DFT results

We ran r2SCAN on HSE06 geometries on a sulfur–vacancy defect pair (SN–VAl) in AlN (charge +1, spin 3/2, about Cs symmetry, nucleus: Al with 4 N at 1.87 to 1.88 Å, 1.88 Å from the atom with the most spin, mean of 2 alike) (remark: the ground state is unsure) and found that its ²⁷Al nuclear quadrupole coupling constant (NQCC) is -2.77 MHz and its N↑ − N↓ in the atom's Voronoi cell is 0.000 electrons.